{"formula": "YAgSe2", "sg": "P-42_1m", "xc": "SevenNet-0+D3(BJ) (machine-learned potential)", "E_form [eV per atom]": -1.25}
{"formula": "La2PtSi2", "sg": "C2/m", "xc": "TM", "remark": "doubtful: it includes the strain energy of another functional's geometry", "E_form [eV per atom]": -1.00}